[r2SCAN meta-GGA] Li₂AgGa₂ (R3̄m, No. 166): ρ = 5.70 g/cm3, decomposition energy (negative if stable) = 51 meV per atom, cohesive energy (E_coh) = 2.60 eV atom⁻¹, N(E_F) = 0.22 per eV per atom
[r2SCAN meta-GGA] ScMo₂O₆ (P4₂/mnm, No. 136): maximum local moment m_max = 0.85 μB, J_s = 0.34 T, absolute spin polarisation at the Fermi level = 100 %, magnetic energy difference ΔE = E_other − E_FM (lowest-energy other order) = 34 meV per magnetic atom
[r2SCAN meta-GGA] CaRu₂As₂ (I4/mmm, No. 139): bulk modulus B = 104 GPa
[r2SCAN meta-GGA] TbFe₂GeN (Cmcm, No. 63): average volume per atom = 14 Å³ per atom